Computed values

Calculations on RhIrSb [Pnma] with r2SCAN yield a formation energy from the elements of -0.11 eV/atom. Calculations on Sc2IrTe6 [P-3m1] with r²SCAN+rVV10 yield a density ρ of 6.90 g/cm³, an energy above the lowest-energy combination of other phases of 120 meV atom⁻¹, an E_coh per atom of 4.26 eV/atom and an electronic DOS g(EF) of 0.59 per eV per atom. Calculations on LiSrYMg3N4 [C2/m] with r2SCAN yield a shear modulus of 89 GPa and an elastic modulus (E) of 213 GPa. Calculations on NaRh2O4 [Pmmn] with r2SCAN yield a magnetization M of 0.00 μ_B/atom. Calculations on a (0001)-oriented surface of GaGeAsO6 [P312] with band alignment in G0W0 (on r²SCAN's bands) yield a quasiparticle ionisation energy (IE) from G_0W_0 of 10.57 eV and a one-shot GW electron affinity at the most stable facet of 6.08 eV. With r²SCAN+rVV10, we obtain for a (100)-oriented surface of NaCl-type SrO a CBM depth below vacuum (semi-local functional) of 0.25 eV and an ionization potential (semilocal DFT) of 3.99 eV. Experiment gives SrO (Fm-3m) an electron affinity of 1 eV. With r2SCAN, we obtain for AgCu3O4 [P2/m] a mean atomic volume of 11.7 Å³ per atom. Calculations on a (010)-oriented surface of TlGaO2(OH)2 [Pmn21] with HSE06, as a correction to r²SCAN+rVV10 yield an IP (HSE06) of 8.06 eV and a hybrid-functional (HSE06) electron affinity at the most stable facet of 5.61 eV. Calculations on a (100)-oriented surface of rock salt MnTe with band alignment (HSE06, as a correction to r²SCAN+rVV10) (remark: about 0.5 eV less on a face of like energy; a learned potential puts a cut that couldn't be used 0.05 J/m² lower) yield an electron barrier height Φe from Si at the most stable surface calculated with HSE06 of 0.72 eV. With HSE06, we obtain for Cs2TlBr5 [Pnma] a calculated min. direct gap of 2.06 eV. Calculations on alpha-Si3N4 [P31c] with r2SCAN yield a density ρ of 3.19 g/cm³, an energy above the lowest-energy combination of other phases of -497 meV atom⁻¹ and an E_coh per atom of 6.02 eV/atom. In experiments on Si3N4 (P31c), the density is 3.17 g/cm³ (trigonal) and the cohesive energy is 3993.2 kJ/mol (α). With r2SCAN, we obtain for Ca2YAgHg2O6 [P21/m] a calculated min. direct gap of 1.97 eV. With HSE06, with the vacuum from r²SCAN+rVV10, we obtain for a (110)-oriented surface of ZnIn2Te4 [I-4] an IP (HSE06) of 6.31 eV and a HSE06 electron affinity of 4.58 eV. Calculations on AuTaO2F2 [Cmmm] with HSE06 yield a calculated min. direct gap of 2.90 eV. Calculations on NaMgAlB26C6N20 [P312] with r2SCAN yield a mean atomic volume of 9.4 Å³ per atom. With r2SCAN, we obtain for KMn2Fe8GaAs4 [P2/m] a highest magnetic moment on any atom of 3.31 μB, a Js of 1.33 T, a magnitude of the spin polarization at the Fermi level of 35 % and an energy by which FM order is favored over the best competing order of 14.9 meV per magnetic atom.